DFT results

Compound & Space group & System & Theory & Remark & Result \\
\hline
In$_{4}$TeSe$_{2}$S & - & 2D form & GAM & doubtful: it includes the strain energy of another functional's geometry & mixing enthalpy ΔH$_{mix}$ with respect to In$_{4}$Se$_{3}$S and In$_{4}$Te$_{3}$S in the same 2D structure 0.176 meV/atom \\
EuZn$_{11}$ & I4$_{1}$/amd, no. 141 & substitutional lithium on the zinc site ($\mathrm{Li_{Zn}}$) (site 1 of 3), 1 in 22 & DFT-PBEsol & - & average DOS within approximately ±0.4 eV of the Fermi level 0.731 states/eV per atom; near-E$_{F}$ spin polarization 71.45 %; total spin magnetic moment of the cell 13.84 μB; maximum atom-resolved spin moment 6.773 μB \\
SnWO$_{5}$ & C2, no. 5 & substitutional indium on the tin site ($\mathrm{In_{Sn}}$), 1 in 4 & DFT-HSE06 & - & computed E$_{gap}$ (HOMO-LUMO) 2.219 eV; total spin magnetic moment of the cell 1 μB; maximum atom-resolved spin moment 0.755 μB \\
La$_{2}$Pd$_{4}$Al$_{3}$Si & P$\bar{4}$m2, no. 115 & neutral aluminum-on-lanthanum antisite defect ($\mathrm{Al_{La}}$), 30-atom cell, from the pure elements & GAM & doubtful: it includes the strain energy of another functional's geometry & ΔE$_{f}$ 3.69 eV \\
Ti12CO3N2 & Cmm2 & - & DFT-r2SCAN & doubtful: the cell and its end members may not have kept one structure & formation energy referenced to the P42/mnm phases of Ti$_{6}$C$_{2}$N and Ti$_{6}$O$_{2}$N -12.36 meV/atom \\
RbGd2CuS4 & Cmcm & Lu substituting for Gd, 25% Lu & PBEsol+U & - & total spin magnetic moment of the cell 21 μB; maximum atom-resolved spin moment 6.867 μB \\
Sr2ZnPAs & Cmc21 & (100) surface, 8.4 Å film & DFT-PBEsol & - & mean nearest-neighbour (NN) spacing 2.597 Å; film thickness t from the outermost nuclear positions 6.629 Å; minimum interatomic distance 2.303 Å \\
Ti$_{3}$Ni & - & thin film exposing the (001) face, about 8 Å thick, with Cu for the outermost Ni & HISS & - & average DOS within approximately ±0.2 eV of the Fermi level 0.768 states/eV per atom \\
MgCdPbHgSe4 & I-4 & - & DFT-HSE06 & - & computed VBM–CBM gap 1.65 eV \\
Ti$_{3}$Al & P6$_{3}$/mmc, no. 194 & substitutional scandium on the titanium site ($\mathrm{Sc_{Ti}}$), 1 in 18 & DFT-HSE06 & doubtful: it includes the strain energy of another functional's geometry & energy of substitution 0.47 eV \\
TiNb$_{2}$Mo$_{3}$ & Cmm2, no. 35 & - & DFT (LDA) & - & average DOS within approximately ±0.2 eV of the Fermi level 1.015 states/eV per atom \\
SrCuPtGe$_{2}$ (100) & I$\bar{4}$m2, no. 119 & 8.6 Å film & PET-OMAD-S (machine-learned potential) & - & specific surface energy 0.89 J m-2 \\